Simulation summary

crystal & space group & theory & remark & highest-frequency Γ mode without LO–TO splitting [cm^-1] \\
\hline
IrPdTi₆ & Pm3̄, No. 200 & SevenNet-l3i5 (machine-learned potential) & without LO-TO splitting & 290 \\
TiCoP & F-43m & PET-OMat-S (machine-learned potential) & without LO-TO splitting & 330 \\